First-principles data

When a Zn atom (bonded to 3 O; to 4 O without the defect; 2.38 Å from the defect) at an O vacancy holding one H (charge +1; as H on metal; the missing O was bonded to 2 In and 1 Zn; nearest metals In at 2.1 Å, Zn at 2.5 Å, Zn at 2.6 Å, In at 2.7 Å and Zn at 3.2 Å) in amorphous oxide with a metal composition of In:Ga:Zn = 2:1:2 is calculated with LAK on r2SCAN geometries (remark: such values missed their lab check; a learned potential made the glass), the ⁶⁷Zn NQCC (C_Q) is 55.2 MHz.
When a single Nb adatom on Mo(100) is calculated with PBEsol (remark: the same calculation in r2SCAN+rVV10 missed its lab check on barriers), the ΔE_hop, easy direction is 1.093 eV and the barrier for replacement of a surface-layer atom by the adatom (exchange process) is 1.527 eV.
When Mg diffusion along the coincidence interface of Cu(111) with C-terminated 3C-SiC(-1-1-1) (13:9 heterointerface supercell, azimuthal angle 13.9°, misfit strain of -1.4% and -1.4% accommodated in SiC) is calculated with r²SCAN (remark: this method missed its lab check; an idealized interface), the activation energy for migration of the Mg–vacancy pair on Cu sites along [1̄01] is 0.98 eV and the activation energy for migration of the Mg–vacancy pair on Cu sites along [12̄1] is 0.98 eV.
When La diffusing by the vacancy mechanism in MoN [Pnma] (replacing molybdenum, paired with a molybdenum vacancy, with b < c < a) is calculated with PBEsol on r2SCAN geometries (remark: not checked against measurements; the perfect host can distort, which makes this less sure; a structure wasn't relaxed in its final electronic state; activation energies built on it missed their lab check), the energy barrier for migration parallel to [010] is 3.64 eV, the upper limit of the migration energy within the (100) plane is 4.07 eV, the upper limit on the migration energy for diffusion in all three dimensions is 4.20 eV and the maximum saddle-point energy of the dopant-moving jumps, with the lowest dopant–vacancy pair as zero is 0.22 eV.
When an O atom (neighbours Ga at 1.99 Å (which has 5 O), Ga at 2.00 Å (5 O), In at 2.11 Å (5 O)) in amorphous In-Ga-Zn oxide (In:Ga:Zn = 1:4:1) (defect-free, quenched sample 8, 1 eV broadening, energy scale calibrated to ZnO's measured peak) is calculated with r2SCAN with a full core hole (remark: not checked against measurements; a learned potential made the glass), the O K-edge absorption cross section at the 1st of 4 peaks is 0.96 Mb, the σ_peak (O K-edge, 2nd of 4 peaks) is 0.92 Mb, the O K-edge absorption cross section at the 3rd of 4 peaks is 0.81 Mb and the peak absorption cross section σ_peak at the oxygen K edge (4th peak out of 4) is 0.52 Mb.
We ran rev-vdW-DF2 on P(CH₃)₂* on Al/Cu-terminated θ-CuAl₂(101) and found that its net charge of the adsorbed species by Bader analysis is -0.46 e, its work function shift on adsorption at 1 adsorbate per 1.41 nm² is -0.52 eV and its highest harmonic vibrational frequency of the adsorbate is 3019 cm⁻¹.
When a Ga–N defect pair (Ga_Mg–N_O) in B1 MgO (charge -1, spin 1/2, about C4v symmetry, nucleus: Mg with 6 O at 1.97 to 2.12 Å, 4.46 Å from the atom with the most spin) is calculated with r2SCAN on HSE06 geometries (remark: this charge is never the stable one; the isotropic part lacks core polarization), the isotropic hyperfine constant a(²⁵Mg) is -9.89 MHz and the axial component b of the ²⁵Mg hyperfine tensor (A∥ = A_iso + 2b) is -0.43 MHz.
When an O vacancy occupied by a single H atom in amorphous In-Hf-Zn-O (In:Hf:Zn = 3:1:2) (avg. over sites) is calculated with r²SCAN (remark: a learned potential made the glass; not checked against measurements; the RPA puts such levels lower in energy; some of its traps are shallow in r2SCAN, and may ionise in a larger cell; at some sites another trap is over 1 eV lower), the E_CBM - E(+/-) is -0.61 eV and the (+1/-1) charge transition level below the conduction band minimum, after any downhill hop in each charge state is -0.73 eV.
We ran HSE06 (partly with r2SCAN force constants) + T-matrix and Boltzmann transport on a F-for-Te substitution (F_Te) in ZnTe [F4̄3m] (charge state +1, off-center F, free-carrier scattering neglected, defect concentration 1×10²⁰ cm⁻³) (remark: the same calculation in r2SCAN missed its lab check on dopants that give free carriers) and found that its LTC at room temperature with the defect modelled solely by its mass difference ΔM is 14.7 W/m-K.
We ran ωB97X-D3(BJ) on the gas-phase oxidative addition of SiHCl₃ to Pt(CH₃)₂ to form PtH(SiCl₃)(CH₃)₂ and found that its singlet TS entropy with respect to the isolated reactants (step 2 of 2, 298 K, 1 bar) is -175.5 J/(mol K) and its change in zero-point energy from the free reactants to the transition state of step 2 of 2 on the singlet surface is 4.0 kJ/mol.
When the etch step (*Si)(*SiH)2Si(OH) + H2O2(g) → (*Si)(*SiH)Si(OH)2 + *SiH(OH) (H2O2 breaking the Si-Si chain bond) on Si(110) with a monolayer of H (one on each outermost Si atom) (A_cell = 1.25 nm²) is calculated with r2SCAN+rVV10 (remark: not checked against measurements), the ΔE_rxn from isolated reactants to product is -4.20 eV.
We ran r²SCAN on the Ti interstitial near the SiO₂/Si(001) interface (model 2) (1.0 Å into the Si from interface 1, bonded to 3 O + 1 Si at charge +2, bonded to 3 O + 1 Si at charge -1) (remark: one site in one model; a metastable level in HSE06) and found that its +1/0 CTL with respect to the VBM of Si is 0.44 eV and its 0/-1 CTL with respect to the VBM of Si is 0.75 eV.
When an O atom (bonded to 2 In and 2 Zn; 3.33 Å from the defect) at an O vacancy holding one H (charge -1; as H on metal; the missing O was bonded to 1 In, 1 Ga and 2 Zn; nearest metals Ga at 1.9 Å, Zn at 2.1 Å, In at 2.4 Å, Zn at 2.6 Å and In at 3.3 Å) in amorphous oxide with a metal composition of In:Ga:Zn = 1:1:4 is calculated with r²SCAN (remark: not checked against measurements; a learned potential made the glass; it may ionize in a larger cell; metals trap two of the electrons, and in HSE06 such forms are almost never as stable as charge +1; without the cell's charged background, about 0.2 eV higher per unit of positive charge; with the core hole its sign may differ), the initial-state O 1s binding energy relative to the average for oxygen in the defect-free film is -0.14 eV and the initial-state chemical shift of the O 1s XPS binding energy from the same atom's defect-free value is -0.17 eV.
We ran HSE06-D3(BJ)//r2SCAN+rVV10 on the reaction Zn-O-H* + ZrCl4 → Zn-O-ZrCl3* + HCl (next cycle's ligand exchange; following O-H* + ZnMe2 → O-ZnMe* + CH4 and then O-ZnMe* + H2O → O-Zn(OH)* + CH4; the grafted Zn is bonded to one O and one OH of the surface) on α-cristobalite SiO2(101) with 4.9 single silanols per nm² (1.63 nm² cell) (remark: not checked against measurements) and found that its reactant adsorption energy (negative if bound) is -1.91 eV, its net energy change from isolated reactants to isolated products is -0.56 eV, its reaction energy ΔE at the best site sampled, with reactants and products at infinite separation is -0.63 eV, its reaction energy from isolated reactants to adsorbed products (before desorption) is -1.00 eV and its volatile by-product desorption energy is 0.44 eV.
We ran r2SCAN+rVV10 on the reaction Ge-S + HBr → Ge-Br + H-S of one molecule with one Ge-S bond in amorphous GeS2 (at one 2.35 Å bond picked for a low transition state, with the attacked Ge bonded to 2 S, and the leaving S to 2 Ge at an angle of 83° to the bond, before the molecule comes) (remark: a learned potential made the glass) and found that its partial charge of the attacked germanium from Bader analysis is 0.88 e and its Bader charge of the leaving sulfur is -0.76 e.
We ran PBEsol on the band of the Al-C stretch of CH3 bonded to Al (one mode per cell) at the reacting site before the step AlMe2* → AlMe* + Me* (earlier: AlMe3 monomer dissociates at its bond to Me) on bare surface of amorphous InGaZnO₄ (1.2 nm² per periodic cell) (remark: one small patch, and a learned potential made the glass) and found that its d_avg of the bonds involved in the stretching mode is 2.001 Å.